Crystal & Symmetry & System & Method & Remark & Result \\
\hline
MgO & Fm-3m & Ba on Mg's site, neutral, 1e20 defects/cm³, 300 K, relaxation-time approximation & r2SCAN + T-matrix and Boltzmann transport & this method missed its lab check & phonon frequency (below which 50% of the heat is carried) 6.3 THz; phonon mean free path (below which 50% of the heat is carried) 20 nm \\
F-terminated m-ZrO$_2$($\bar{1}$11) (18.0 F nm⁻²) & - & reaction Zr(Me2amd)2* + 2 F* → Zr vacancy + ZrF2(Me2amd)2(g) (Me2amd = N,N'-dimethylacetamidinate) at a top Zr atom (originally bonded to already come out onto the surface, 6.4 Å from its site, and has 6 F), with surface reconstruction, 1.33 nm² surface cell & r2SCAN+rVV10 & not checked against measurements; includes a rearrangement of the surface; the surface has many rebuilt forms, and lower ones may exist; the surface is metastable, as it has a lower form & desorption energy of the etch product 3.75 eV \\
gas-phase reaction Si2H6 → SiH(SiH3) + H2 & - & - & transition-state theory on r2SCAN-D4//PBE0-D3(BJ) & not checked against measurements; the saddle lies below the separated products; the program warned about an electronic state & log10 of the high-pressure rate constant in s⁻¹ (200 °C) -9.4; log10 of the high-pressure rate constant in s⁻¹ (300 °C) -4.7; log10 of the high-pressure rate constant in s⁻¹ (400 °C) -1.3 \\
O vacancy with added N near the interface of orthorhombic Hf0.5Zr0.5O2(100) on amorphous SiO2 & - & 0.7 Å from interface 1, on the orthorhombic Hf$_{0.5}$Zr$_{0.5}$O$_2$ side & HISS & one site in one model; a metastable level in HSE06; the same calculation in HSE06 missed its lab check & transition level above valence band of orthorhombic Hf0.5Zr0.5O2 (0/-1) 3.62 eV \\